Simulation summary

## interstitial H near the HfO<sub>2</sub>/GaAs(001) interface, the GaAs being Ga-terminated, 0.7 Å into the amorphous HfO2 from interface 2, the lower cation-terminated (001) face of GaAs against HfO2, bonded to 1 O at charge +1, bonded to 1 O at charge -1
TASK results
remark: one site in one model; shallow levels aren't counted; the H stays a proton, with its electrons on the stack's own atoms
equilibrium charge state with E<sub>F</sub> = E<sub>VBM</sub> of GaAs: 1 e
thermodynamically stable charge state at E<sub>F</sub> = E<sub>CBM</sub> in GaAs: -1 e